DFT results

crystal; system; method; remark; result
monoclinic Ga2O3 (β phase, C2/m) with a substitutional Ce density of 9.5×10²⁰/cm³ (2.5% of the Ga lattice sites); uncharged dopants in a regular array, each next to 6 oxygen atoms, r2SCAN lattice as before doping, SOC ignored; DFT-r2SCAN; "not checked against measurements; dopant states pin the Fermi level, so the carrier count is an estimate"; "penetration of the Fermi level into the rigid conduction band of the undoped host filled with as many electrons 0.532 eV; Fermi-level density of states N(EF) for the same number of electrons in rigid host bands 9.2e+20 per eV per cm³"
InP (F-43m) with Si replacing 1.56% of the In atoms (3.1×10²⁰ cm⁻³); ordered neutral dopants, r2SCAN+rVV10 lattice parameters of the pristine host, spin-orbit coupling neglected; LAK on r2SCAN geometries; "not checked against measurements; the Fermi level is uncertain; the sampled k-points may miss some valleys"; Fermi level position above the CBM 0.770 eV
InAs (F-43m) with Te replacing 3.7% of the As atoms (6.6×10²⁰ cm⁻³); ordered neutral dopants, r2SCAN+rVV10 lattice parameters of the pristine host, spin-orbit coupling neglected; DFT-r2SCAN; not checked against measurements; "penetration of the Fermi level into the rigid conduction band of the undoped host filled with as many electrons 1.344 eV; Fermi-level density of states N(EF) for the same number of electrons in rigid host bands 3.5e+21 per eV per cm³"
ZnO (hexagonal, P63mc) with 6.25% La occupancy on the Zn site (2.6×10²¹ cm⁻³); periodic dopants in charge state q = 0, undoped lattice parameters from r2SCAN, w/o SOC; TASK on r2SCAN geometries; not checked against measurements; "penetration of the Fermi level into the rigid conduction band of the undoped host filled with as many electrons 1.711 eV; Fermi-level density of states N(EF) for the same number of electrons in rigid host bands 3.2e+21 per eV per cm³"
GaN:Sn (P6₃mc) with [Sn] = 9.2×10²⁰ cm⁻³ (2.08% of Ga sites); periodic dopants in charge state q = 0, undoped lattice parameters from r2SCAN, w/o SOC; TASK on r2SCAN geometries; not checked against measurements; Fermi level referenced to the CBM in the charged, jellium-compensated undoped cell with as many conduction electrons 1.161 eV
monoclinic Ga2O3 (β phase, C2/m) with a substitutional Cl density of 6.3×10²⁰/cm³ (1.11% of the O lattice sites); periodic array of neutral dopants, site beside 3 Ga (1 of them tetrahedral), at the undoped r2SCAN lattice, no spin-orbit coupling; TASK on r2SCAN geometries; not checked against measurements; "penetration of the Fermi level into the rigid conduction band of the undoped host filled with as many electrons 0.773 eV; Fermi-level density of states N(EF) for the same number of electrons in rigid host bands 1.4e+21 per eV per cm³"
GaN (hexagonal, P63mc) with 2.78% Ge occupancy on the Ga site (1.2×10²¹ cm⁻³); periodic dopants in charge state q = 0, undoped lattice parameters from r2SCAN, w/o SOC; HSE06 on r2SCAN geometries; not checked against measurements; "penetration of the Fermi level into the rigid conduction band of the undoped host filled with as many electrons 1.329 eV; Fermi-level density of states N(EF) for the same number of electrons in rigid host bands 2e+21 per eV per cm³"
GaN (hexagonal, P63mc) with 6.25% Sn occupancy on the Ga site (2.7×10²¹ cm⁻³); periodic dopants in charge state q = 0, undoped lattice parameters from r2SCAN, w/o SOC; HSE06 on r2SCAN geometries; not checked against measurements; "penetration of the Fermi level into the rigid conduction band of the undoped host filled with as many electrons 1.897 eV; Fermi-level density of states N(EF) for the same number of electrons in rigid host bands 3.6e+21 per eV per cm³"